Task: estimate the LDA result for SrNiBr6 (R-3m) (remark: doubtful: it relaxed to a cell whose proportions differ from the given one's by over 8%).
Answer: atomic volume 25.8 A^3/atom

Task: estimate the HSE06 result for trigonal Ba2SeH2 (P-3m1, no. 164).
Answer: atomic volume 27.2 A^3/atom

Task: estimate the rVV10 result for N (P63/mmc) (at 0.5 GPa) (remark: doubtful: two programs disagree under rVV10).
Answer: atomic volume 18.2 A^3/atom

Q: What does PBEsol give for tetragonal Hf2GaSb3 (P-4m2, no. 115) (under an applied pressure of 3 GPa)?
A: The atomic volume is 20.9 A^3/atom.

Q: What does r2SCAN give for cubic LiCdSb (F-43m, no. 216)?
A: The atomic volume is 24.9 A^3/atom.

Task: estimate the r2SCAN+rVV10 result for tetragonal Ta2W2Cu (I4/mmm, no. 139).
Answer: atomic volume 15.8 A^3/atom

Q: What does LAK give for InAgZn (P-6m2)?
A: The atomic volume is 21.2 A^3/atom.

Task: estimate the WC result for rhombohedral YAl3O6 (R3, no. 146) (uniaxial strain ε = +0.75% along [0001]).
Answer: atomic volume 9.7 A^3/atom